Computed values

the Zr-Ru-Sn compound Zr6RuSn2 (space group P-62m) was studied in a learned potential, where its E(lowest other structure from search) − E(this crystal) after MLIP-only relaxation of both equals 87 meV atom⁻¹.